Calculated properties

C30H10Eu4O26 in P-1 by r2SCAN+rVV10 → 2p-projected electron count per C site in the occupied bands 2.4, centroid of the occupied C 2p PDOS (E_VBM = 0) -5.06 eV, 2p-projected electron count per O site in the occupied bands 4.7, centroid of the occupied O 2p PDOS (E_VBM = 0) -3.27 eV
ZnFeP2O7 in P-1 by r2SCAN+U → mean Bader basin volume V_Bader of Zn 9.9 Å3, mean Bader basin volume V_Bader of Fe 11.1 Å3, mean Bader basin volume V_Bader of P 2.8 Å3, mean Bader basin volume V_Bader of O 14.3 Å3